DFT results

WC run on CuAl2-type Cr2B, -2% (001) biaxial strain finished: density of states within about 0.2 eV of the Fermi energy = 0.823 states/eV per atom
revTPSS run on AgSn in P63/mmc finished: density of states within about 0.2 eV of the Fermi energy = 0.358 states/eV per atom, mean Fermi velocity ⟨vF⟩ = 11.63 10⁵ m/s, energy relative to the CsCl-type phase = -23.01 meV per atom
r2SCAN+SOC run on NaAc2OsSe6 in Fm-3m finished: density of states within about 0.2 eV of the Fermi energy = 0.852 states/eV per atom
MN15-L run on CrB-type NbB in Cmcm finished: density of states within about 0.2 eV of the Fermi energy = 0.233 states/eV per atom, mean Fermi velocity ⟨vF⟩ = 6.119 10⁵ m/s